Computed values

With DFT (PBEsol), we obtain for 4H-SiC (remark: doubtful: it includes the strain energy of another functional's geometry) a relative energy E_rel (reference: R3m structure) of -0.42 meV/atom.